Computed values

At the r2SCAN+D4 level, a neutral missing phosphorus atom (site 1 of 2) in InGaPAs (space group P2, no. 3) (24-site supercell) (remark: doubtful: the moment doesn't fit the electron count, so bands are partly filled on this k-mesh) shows a computed HOMO-LUMO gap of 0.000 eV.

At the r²SCAN level, a germanium-for-phosphorus substitution (site 1 of 2) in In6P2As3Sb (space group C2, no. 5) (substitution level 1/6) shows a computed HOMO-LUMO gap of 0.000 eV.